elementary step N2H4* + F* → NH2NH* + HF* on Mo(110); RPBE//rev-vdW-DF2 (remark: a lower minimum lies just before the saddle); activation barrier with respect to the separately adsorbed reactants: 0.80 eV
reaction Ti(N(CH3)2)4* + H* → Ti(N(CH3)2)3* + HN(CH3)2* on Al-terminated γ-TiAl(110); rev-vdW-DF2 (remark: this method missed its lab check; a lower path, on which other bonds change too, may exist); activation barrier with respect to the separately adsorbed reactants: 1.59 eV
O-assisted conversion of the EtCp ligand on Ru(0001) (EtCp* + O* → cyclo[C(CHCH3)CHCHCHCH]* + OH*); r²SCAN+rVV10//rev-vdW-DF2 (remark: the same calculation in rev-vdW-DF2 missed its lab check); activation barrier with respect to the separately adsorbed reactants: 1.39 eV
elementary step CH2CHCH2* + O* → CH2CHCH* + OH* on Ir(211); optB88-vdW//rev-vdW-DF2 (remark: the same calculation in rev-vdW-DF2 missed its lab check); activation barrier with respect to the separately adsorbed reactants: 1.79 eV
elementary step CHCHCHCCHCHC* + O* → CCHCHCCHCHC* + OH* on Rh(211); RPBE//rev-vdW-DF2; activation barrier with respect to the separately adsorbed reactants: 1.64 eV
reaction Ti(N(CH3)2)3(Cp)* + H* → Ti(N(CH3)2)2(Cp)* + HN(CH3)2* on Si-terminated C54-TiSi2(111); RPBE//rev-vdW-DF2 (remark: the saddle is only one stage's, and another may be higher; DFT didn't follow the whole path); activation barrier with respect to the separately adsorbed reactants: 0.56 eV
the reaction Al(CH3)3Cl* + Ta(CH3)3Cl* → Ta(CH3)4Cl* + Al(CH3)2Cl* on Al-terminated Al3Ta(110); RPBE//rev-vdW-DF2 (remark: only an estimate, as no saddle converged); activation barrier with respect to the separately adsorbed reactants: 1.54 eV